According to GW (G0W0 from PBE), GaN (P-6m2, #187) has a calculated VBM–CBM gap of 2.12 eV. In the lab, GaN (P63mc) shows a band gap of 3.3 eV (0 K, direct).
According to DFT (PBE), Li2SrNb2O7 (Cmcm, #63) (under biaxial strain of +1.5% in the (001) plane, other dimensions fixed) has a calculated VBM–CBM gap of 1.79 eV.
At the r2SCAN meta-GGA level, hexagonal HfB2 shows a calculated VBM–CBM gap of 0.00 eV. As measured, it has a band gap of 0 eV (a metal, no gap).
At the HSE06@PBE level, ordered W0.5Mo0.5Se0.5Te1.5 (P3m1, #156) (at 2 GPa) shows a calculated VBM–CBM gap of 0.90 eV.
According to PBE0@PBE, CdZn2O3 (P6_3mc, #186) has a calculated VBM–CBM gap of 2.32 eV.
At the HSE06@PBE level, Ga5AlN6 (Cm, #8) (at 7.5 GPa) shows a calculated VBM–CBM gap of 3.63 eV.
According to GW (G0W0 from LDA), AlBN2 (P3m1, #156) has a calculated VBM–CBM gap of 5.75 eV.
At the PBE0@PBE level, Mo4Se5Te3 (P3m1) shows a calculated VBM–CBM gap of 1.46 eV.
According to HSE06@PBE, ordered Cd0.5Zn0.5S (P3m1, #156) has a calculated VBM–CBM gap of 2.27 eV.
At the r2SCAN meta-GGA level, SrIn2Ag (P4/mmm) (+3% uniaxial strain along [100]) shows a calculated VBM–CBM gap of 0.00 eV.
At the GW (G0W0 from LDA) level, ordered K0.5Li0.5HS (P-4m2, #115) (at 4 GPa) shows a calculated VBM–CBM gap of 4.87 eV.
According to DFT (PBE), VCo2NiSi2 (Pmn21) (at 2 GPa) has a calculated VBM–CBM gap of 0.00 eV.
At the HSE06@PBE level, WSeTe (P-6m2, #187) shows a calculated VBM–CBM gap of 1.14 eV.
At the HSE06 hybrid DFT level, TlSe (P63/mmc) (started as NiAs type) shows a calculated VBM–CBM gap of 0.00 eV. Measurements on TlSe (I4/mcm) find a band gap of 0.74 eV (298 K).
At the DFT (PBEsol) level, Nd2O2Te (P-3m1) shows a calculated VBM–CBM gap of 0.00 eV.
At the PBE+D3(BJ) level, SnMgS2 (P4mm, #99) (at 3 GPa) shows a calculated VBM–CBM gap of 0.00 eV.
According to HSE06 hybrid DFT, Hg3SeTe2 (P3m1, #156) (uniaxial strain ∥ [0001]: -1.2%) has a calculated VBM–CBM gap of 0.00 eV.
At the r2SCAN meta-GGA level, In2Si2O7 (C2/m, #12) (under biaxial strain of +2.25% in the (100) plane, other dimensions fixed) shows a calculated VBM–CBM gap of 2.90 eV.
At the DFT (PBE) level, PbAl2SnO6 (Fm-3m) shows a calculated VBM–CBM gap of 0.00 eV.
At the RPBE level, TaNbWC3 (P-6, #174) shows a calculated VBM–CBM gap of 0.00 eV.
At the GW (G0W0 from PBE) level, ordered Hf0.5Zr0.5SSe (P3m1, #156) shows a calculated VBM–CBM gap of 1.09 eV.
According to HSE06 hybrid DFT, phenacite-type Ge3N4 (under biaxial strain of +2.4% in the (0001) plane) has a calculated VBM–CBM gap of 2.90 eV.
At the DFT (PBE) level, LiFeC2O6 (R32) (remark: doubtful) shows a calculated VBM–CBM gap of 0.49 eV.
At the rev-vdW-DF2 level, NbMoTe4 (P-6m2) (+1.2% biaxial strain in the (0001) plane) shows a calculated VBM–CBM gap of 0.00 eV.